When orthorhombic InAuLa [Pnma] is calculated with DFT (r2SCAN), the average Bader charge of La is 1.53 e, the average Bader charge of Au is -1.44 e and the average Bader charge of In is -0.09 e.

When tetragonal MnCs3Br7 [P4/mbm] is calculated with r²SCAN+U+rVV10, the average Bader charge of Cs is 0.86 e, the average Bader charge of Mn is 1.44 e and the average Bader charge of Br is -0.57 e.

We ran r²SCAN+rVV10 on orthorhombic SnSrRbSe3 [Cmcm] and found that its average Bader charge of Rb is 0.82 e, its average Bader charge of Sr is 1.53 e, its average Bader charge of Sn is 0.89 e and its average Bader charge of Se is -1.08 e.

When orthorhombic Ga2In4Ba [Cmmm] is calculated with DFT (r2SCAN), the average Bader charge of Ba is 1.25 e, the average Bader charge of In is -0.11 e and the average Bader charge of Ga is -0.41 e.

When tetragonal CuRhYSi2 [I-4m2] is calculated with DFT (r2SCAN), the average Bader charge of Y is 1.74 e, the average Bader charge of Rh is -1.21 e, the average Bader charge of Cu is -0.22 e and the average Bader charge of Si is -0.16 e.

When NiCu4Au2 [I4/mmm] is calculated with DFT (r2SCAN), the average Bader charge of Ni is 0.08 e, the average Bader charge of Cu is 0.23 e and the average Bader charge of Au is -0.50 e.

When Rb3PmSm2S6 [C2/m] is calculated with r²SCAN+rVV10, the average Bader charge of Rb is 0.80 e, the average Bader charge of Pm is 1.96 e, the average Bader charge of Sm is 1.96 e and the average Bader charge of S is -1.38 e.

When tetragonal In2PdMg2 [I4_1/amd] is calculated with DFT (r2SCAN), the average Bader charge of Mg is 1.47 e, the average Bader charge of Pd is -1.61 e and the average Bader charge of In is -0.66 e.

When triclinic C30H22N2S6 [P-1] is calculated with r²SCAN+rVV10, the average Bader charge of C is 0.00 e, the average Bader charge of H is 0.05 e, the average Bader charge of N is -1.28 e and the average Bader charge of S is 0.26 e.

When CsUO3F [P21/m] is calculated with DFT (r2SCAN), the average Bader charge of Cs is 0.91 e, the average Bader charge of U is 3.04 e, the average Bader charge of O is -1.05 e and the average Bader charge of F is -0.79 e.

We ran DFT (r2SCAN) on rhombohedral CuPdRu2Sc4 [R-3m] and found that its average Bader charge of Sc is 1.51 e, its average Bader charge of Ru is -1.80 e, its average Bader charge of Pd is -1.45 e and its average Bader charge of Cu is -1.01 e.

We ran r²SCAN+rVV10 on monoclinic C14H10Br2HgN4S2 [C2/c] and found that its average Bader charge of Hg is 0.77 e, its average Bader charge of C is 0.20 e, its average Bader charge of N is -0.99 e, its average Bader charge of H is 0.10 e, its average Bader charge of S is 0.15 e and its average Bader charge of Br is -0.49 e.

When rhombohedral Ti3InS6 [R-3] is calculated with DFT (r2SCAN), the average Bader charge of In is 0.82 e, the average Bader charge of Ti is 1.82 e and the average Bader charge of S is -1.05 e.

When C11H14N4 [P-1] is calculated with r²SCAN+rVV10, the average Bader charge of C is 0.28 e, the average Bader charge of H is 0.08 e and the average Bader charge of N is -1.06 e.

We ran DFT (r2SCAN) on tetragonal Ni12Mn3Ge [P4/mmm] and found that its average Bader charge of Mn is 0.68 e, its average Bader charge of Ni is -0.19 e and its average Bader charge of Ge is 0.18 e.

We ran r²SCAN+rVV10 on monoclinic HfBa3P3 [P2_1/c] and found that its average Bader charge of Ba is 1.29 e, its average Bader charge of Hf is 1.59 e and its average Bader charge of P is -1.82 e.

We ran r²SCAN+rVV10 on tetragonal Ga2AuCuTe4 [I-4] and found that its average Bader charge of Cu is 0.22 e, its average Bader charge of Au is -0.27 e, its average Bader charge of Ga is 0.68 e and its average Bader charge of Te is -0.33 e.

We ran DFT (r2SCAN) on tetragonal Pt3OsTh2Si4 [P-4m2] and found that its average Bader charge of Th is 1.92 e, its average Bader charge of Os is -1.23 e, its average Bader charge of Pt is -1.93 e and its average Bader charge of Si is 0.79 e.

When monoclinic TcTl2Br2F4 [C2/m] is calculated with r²SCAN+rVV10, the average Bader charge of Tl is 0.82 e, the average Bader charge of Tc is 2.10 e, the average Bader charge of Br is -0.48 e and the average Bader charge of F is -0.70 e.

When InAl2N3 [Cmc21] is calculated with DFT (r2SCAN), the average Bader charge of In is 1.55 e, the average Bader charge of Al is 2.48 e and the average Bader charge of N is -2.17 e.

When monoclinic C14H12Cl2Te2 [C2/c] is calculated with r²SCAN+rVV10, the average Bader charge of C is -0.05 e, the average Bader charge of H is 0.07 e, the average Bader charge of Te is 0.25 e and the average Bader charge of Cl is -0.32 e.

We ran DFT (r2SCAN) on Na4CeSc3Se8 [R-3m] and found that its average Bader charge of Na is 0.86 e, its average Bader charge of Ce is 1.78 e, its average Bader charge of Sc is 1.83 e and its average Bader charge of Se is -1.34 e.

We ran DFT (r2SCAN) on tetragonal Rh2NiCaC [P4/mmm] and found that its average Bader charge of Ca is 1.29 e, its average Bader charge of Ni is 0.14 e, its average Bader charge of Rh is -0.26 e and its average Bader charge of C is -0.92 e.

We ran DFT (r2SCAN) on orthorhombic Ga2RhNi5 [Pbam] and found that its average Bader charge of Ni is -0.09 e, its average Bader charge of Rh is -0.56 e and its average Bader charge of Ga is 0.51 e.